Formula, Symmetry, System, Method, Remark, Result
GeSSe, -, "sheet, on the lattice of PtSSe", PBE, -, CBM depth below vacuum 5.88 eV
KI, -, "nanosheet, at the lattice parameters of TlI", PBE, -, CBM depth below vacuum 1.78 eV
CuSbCl4, "C2/m, monoclinic", -, LDA, -, mean atomic volume 22.8 Å³ per atom
CuBS2, "I-42d, tetragonal", +0.5% (001) biaxial strain, MACE-MPA-0 (machine-learned potential), -, mean atomic volume 14.4 Å³ per atom
cubic perovskite RbMgF3, Pm-3m, -, PBEsol, -, bulk modulus K 74 GPa
Pd2GeSi, Pmn21, -, PBE, -, electronic density of states near the Fermi level (within about 0.2 eV) 0.241 states/eV per atom
YNbO4, "I-4m2, tetragonal", [110] axis strained uniaxially by +1%, PBEsol, doubtful, harmonic mean of the directional hole effective masses 2.748 m_0
HfTaN2, "P-6m2, hexagonal", -, SevenNet-0 (machine-learned potential), -, mean atomic volume 11.1 Å³ per atom
GaB2N3, "C2/m, monoclinic", -, r2SCAN+rVV10, -, density 3.540 g/cm3; avg. NN distance rNN 1.493 Å; lattice parameter a 13.75 Å; b lattice parameter 2.673 Å; c-axis lattice parameter 8.120 Å; lattice angle β of the conventional cell 123.0 deg
Al2PAs, "Pmn21, orthorhombic", -, r2SCAN, -, harmonic mean of the directional hole effective masses 0.457 m_0; Voigt–Reuss–Hill shear modulus 48.29 GPa; E_Hill 121.3 GPa; ν (Hill average) 0.256; Vickers hardness (empirical model) 7.291 GPa
CaGaSiH, P3m1, -, PBE, doubtful: the gap is so narrow that the bands may be inverted, harmonic mean of the directional hole effective masses 0.278 m_0
Ga5AlN6, "Cm, monoclinic", [010] axis strained uniaxially by -3.6%, PBE, -, CBM effective mass 0.19 m_0
Sc4Ga3N7, "C2/m, monoclinic", -, HSE06, -, calculated direct band gap 2.026 eV
Ti3MoCo8, "R3m, rhombohedral", -, PET-OMat-S (machine-learned potential), -, lowest optical phonon frequency at Γ (imaginary shown as negative) -53.12 cm⁻¹
Sn2SeS3, -, "nanosheet, +3% in-plane biaxial strain", PET-OMat-S (machine-learned potential), -, lowest optical phonon frequency at Γ (imaginary shown as negative) 63.87 cm⁻¹
Sr2TiRuO6, I4/m, +0.8% biaxial strain in the (001) plane, PBEsol, "doubtful: the run may have ended in a false, metastable or unconverged electronic or spin state", distance from strontium to the closest atom in its first coordination shell 2.750 Å; longest center-to-vertex distance in the Sr coordination polyhedron 2.773 Å
InGa3N4, "Amm2, orthorhombic", -, PBE, -, CBM effective mass 0.09 m_0
Li4CoAuIn2, R3m, -, RPBE, -, calculated bandgap energy 0.00 eV
SnSSe, -, "nanosheet, uniaxial ΔL/L0 = +0.75% along the in-plane direction orthogonal to a shortest lattice vector", vdW-DF2, doubtful, ionization potential 6.87 eV
MoReS3Se, "P3m1, trigonal", -1.5% (0001) biaxial strain, PBE+D3(BJ), -, lattice parameter a 3.088 Å; c-axis lattice parameter 12.50 Å; density 7.354 g/cm3; avg. NN distance rNN 2.414 Å; distance from rhenium to the closest atom in its first coordination shell 2.361 Å; longest center-to-vertex distance in the Re coordination polyhedron 2.595 Å
Na2ScMnF7, "Ima2, orthorhombic", -, PBE+U, -, largest local magnetic moment (spin contribution) 4.670 μ_B
Pt4Zn3Ga3, P2/m, +0.8% biaxial strain in the (001) plane, PET-OMAD-S (machine-learned potential), -, mean atomic volume 16.1 Å³ per atom
Mg3ZnO4, Cmmm, -3% biaxial strain in the (001) plane, rigid-ion Morse (force field), without LO-TO splitting, highest optical phonon frequency at Γ 746 cm⁻¹
Sr2BiVO6, "I4mm, tetragonal", -, r2SCAN, -, net magnetic moment μ 0.00 μ_B/atom